HSE06 predicts that the Ti_Al defect in wurtzite AlN (charge -1, spin 1, about C3v symmetry, nucleus: N with 3 Al at 1.83 to 1.85 Å and 1 Ti at 2.07 Å, 2.07 Å from the atom with the most spin, mean of 3 alike) has a p contribution to the site's PAW-sphere spin magnetisation of 0.002 electrons. HSE06 gives Pd on Al's site in alpha-Al2O3 (space group R-3c) (charge -2, spin 1/2, about C1 symmetry, nucleus: O with 3 Al at 1.78 to 1.88 Å and 1 Pd at 2.41 Å, 2.41 Å from the atom with the most spin) a p contribution to the site's PAW-sphere spin magnetisation of 0.015 electrons. HSE06 predicts that the Ti_Hf–N_O complex in orthorhombic HfO₂ (space group #29) (charge 0, spin 1/2, on the O site with 3 Hf at a mean 2.10 Å, about C1 symmetry, nucleus: O with 3 Hf at 2.02 to 2.16 Å, 2.69 Å from the atom with the most spin) (remark: this charge is never the stable one; the electron may be partly the host's own) has a p contribution to the site's PAW-sphere spin magnetisation of 0.030 electrons.